Calculated properties

compound, space group, functional, bulk modulus B0 [GPa]
CaPa2CO4, "R-3m, #166", r2SCAN meta-GGA, 153
Zn2BeS3, Cmc21, r2SCAN+rVV10, 87
CdTe2, "Pnnm, #58", DFT (PBEsol), 44
Zr6CuAu2, I4/mmm, r2SCAN meta-GGA, 123
BaNd2CuO5, P4/mbm, r2SCAN meta-GGA, 134
NbAu7, "Fm-3m, #225", r2SCAN meta-GGA, 154
Ti3VGa4, "Pmma, #51", r2SCAN meta-GGA, 122
Na14Cd3Sb4O20, "P-1, #2", r2SCAN meta-GGA, 81